First-principles data

* AgCrTiS4 (space group No. 1): r2SCAN meta-GGA mean Ag Bader volume 21.3 Å3, mean Cr Bader volume 9.5 Å3, mean Ti Bader volume 8.8 Å3, mean S Bader volume 24.4 Å3
* CuV2O6 (space group No. 15): r2SCAN+U mean Cu Bader volume 9.3 Å3, mean V Bader volume 7.4 Å3, mean O Bader volume 15.5 Å3
* Y6Fe2Sn (space group No. 71): r2SCAN meta-GGA mean Y Bader volume 22.1 Å3, mean Fe Bader volume 29.3 Å3, mean Sn Bader volume 46.9 Å3
* Ca3Mg2Al4 (space group C2/m): r2SCAN meta-GGA mean Ca Bader volume 15.4 Å3, mean Mg Bader volume 11.2 Å3, mean Al Bader volume 37.2 Å3